DFT results

With LDA, we obtain for TaTi₂W₃ (11-20) (P3m1) (4.5 Å thick film) a work function of 4.36 eV. With PBE, we obtain for PtRu₃ (100) (Imm2) (4.1 Å thick film) a work function of 4.64 eV. With PBE, we obtain for Ga₂In₃P₅ (I-4m2) a hole mass (harmonic mean over directions) of 0.142 m_e, a shear modulus (Hill average) of 37.18 GPa, a Young's modulus (Hill average) of 93.82 GPa, an elastic constant C11 of 121.6 GPa and an elastic constant C12 of 25.05 GPa. With r2SCAN, we obtain for N₃NbTi₂ (001) (Immm) (4.5 Å thick film) a density of states within about 0.2 eV of the Fermi level of 0.552 states/eV per atom. Calculations on ZB InP (110) (12.6 Å thick film) with PBE0@PBE yield a calculated smallest direct gap of 2.214 eV. In the lab, bulk InP (sphalerite, F-43m) shows a band gap of 1.35 eV (at Γ). With PBE, we obtain for HfN₂Zr (110) (P4/mmm) (4.6 Å thick film) a work function of 2.83 eV. Calculations on HgLi₄Mg₃ (Im-3m) with PBEsol yield a density of states within about 0.4 eV of the Fermi level of 0.398 states/eV per atom. With r2SCAN+D4, we obtain for Al₃Lu (0001) (P6₃/mmc) (9.2 Å thick film) (remark: doubtful: it includes the strain energy of another functional's geometry) a surface energy of 1.47 J/m². Calculations on CoIr₂ (100) (Immm) (4.0 Å thick film) with PBEsol yield a work function of 4.88 eV. With PBE, we obtain for the (001) surface of SrN2 (I4/mmm) (12.6 Å film) a work function of 2.92 eV. Calculations on AgAl₆Au (P4/mmm) with LAK yield a density of states within about 0.4 eV of the Fermi level of 0.373 states/eV per atom. With PBE+D3(BJ), we obtain for a two-dimensional crystal of HfS₈SnZr₂ (Cm) (2-layer-thick film) a cleavage energy of 0.40 J/m². With rVV10, we obtain for a two-dimensional crystal of In₂SSe (R3m) (layer number N = 1) a hole mass (harmonic mean over directions) of 3.556 m_e. With PET-OMAD-S (machine-learned potential), we obtain for Ge₄Mg₃Te₁₂Zn (Pm) (remark: doubtful: the cell and its end members may not have kept one structure) an energy of mixing from MgGeTe3 and ZnGeTe3 in the Pm structure of 4.483 meV/atom. With PBEsol, we obtain for a vanadium atom occupying a zirconium lattice site (8-fold site) in GeO₈Zr₃ (I-42m) (site fraction 1/6) a lattice constant a of 4.973 Å, a lattice constant c of 10.19 Å, a mean distance from the doped site to its 8 nearest neighbours of 2.108 Å and a change in volume per atom of -2.939 %. Calculations on CdPbSeTe (11-20) (R3m) (8.7 Å thick film) with HSE06 yield an electron affinity of 3.21 eV. With r2SCAN+rVV10, we obtain for Al₇As₅P₂ (R3m) a calculated widest gap near the Fermi level of 1.669 eV and a calculated gap between filled and empty levels of 1.669 eV. With vdW-DF2, we obtain for O₅TaV (010) (P2₁/m) (9.3 Å thick film) an electron affinity of 5.44 eV. With GFN1-xTB (tight binding), we obtain for a nitrogen atom occupying a carbon lattice site in CSi₇ (P-1) (site fraction 1/4) a density of states within about 0.4 eV of the Fermi level of 0.182 states/eV per atom. With r2SCAN, we obtain for a barium atom occupying a sodium lattice site in NaNbSe₂ (P6₃/mmc) (25% Ba doping, +1.2% biaxial strain in the (0001) plane) a calculated gap between filled and empty levels of 0.000 eV. With PBEsol, we obtain for the (010) surface of Si2CGe (Cm) (5.1 Å film) a work function of 5.12 eV. With PBE, we obtain for GeN₂Zn (11-20) (R3m) (8.1 Å thick film) an electron affinity of 5.06 eV. Calculations on HfO₄Zr (Pmmn) with revPBE yield a calculated smallest direct gap of 4.278 eV. With PBEsol, we obtain for MoO₆W (P4mm) a calculated gap between filled and empty levels of 0.171 eV. With r2SCAN, we obtain for C₃Mo₂W (Cm) a volume of 10.4 Å³ per atom. With LDA (VWN), we obtain for SeTeZr (P3m1) a density of states within about 0.2 eV of the Fermi level of 0.271 states/eV per atom and a mean Fermi velocity of 4.249 10⁵ m/s. Calculations on AlIn₂N₃ (010) (Imm2) (20.3 Å thick film) with revTPSS (remark: doubtful: it includes the strain energy of another functional's geometry) yield a surface energy of 1.61 J/m². With PBE, we obtain for Cs6ZnSe4 (P63mc) a formation energy of -1.06 eV per atom. Calculations on B2 RuTi (110) (Pm-3m) (4.4 Å thick film) with r2SCAN (remark: doubtful: it includes the strain energy of another functional's geometry) yield a surface energy of 2.62 J/m². Calculations on Ag₂Cl₆Re (R-3) with HSE06@PBE yield a magnetic moment of 0.33 μB per atom. With PW91, we obtain for rutile O₂V (100) (11.3 Å thick film) a magnetic moment of 0.33 μB per atom. Calculations on a two-dimensional crystal of Bi₂SSeTe with PBE yield a mean distance to the nearest neighbour of 2.898 Å, a height between the outermost atoms of 7.426 Å, a lattice constant a of 7.306 Å, a lattice constant b of 12.67 Å, a mean distance from Te to its 3 nearest neighbours of 3.159 Å and a mean distance from S to its 3 nearest neighbours of 2.868 Å.